SCAN run on NbWS3Te in Pmm2 finished: calculated bandgap = 0.00 eV
mBJ run on Al5InAs6 in P31m finished: calculated bandgap = 2.21 eV
GGA-PBE run on Ru2Co3Si5 in P4/mmm, (110) surface, 6.1 Å film finished: calculated bandgap = 0.00 eV
DFT-LDA run on ZrSnTe₄ in C2/m, no. 12 finished: calculated bandgap = 0.00 eV